Calculated properties

amorphous SiO2 with 4.1 OH per 100 Å² of surface, reaction C3H9OSi* + H* → C3H10OSi at a full inhibitor layer of hexamethyldisilazane (bound by SiMe3(NHSiMe3) + H* → SiC3H9* + SiC3H11N; 2.8 per nm²), 1.45 nm² cell | transition-state theory on r2SCAN+rVV10 (remark: this method missed its lab check on layers' densities and losses; a lower path may exist; an unconfirmed saddle; one patch of a glass that a learned potential made; the loss may only thin the layer; the slab has a lower form; with estimated vibrations) | log10 of the site-normalised net rate (s⁻¹) at 150 °C, parallel reactions not considered -5.5 | log10 of the site-normalised net rate (s⁻¹) at 250 °C, parallel reactions not considered -1.4 | log10 of the site-normalised net rate (s⁻¹) at 350 °C, parallel reactions not considered 1.1 | log10 of the site-normalised net rate (s⁻¹) at 450 °C, parallel reactions not considered 2.8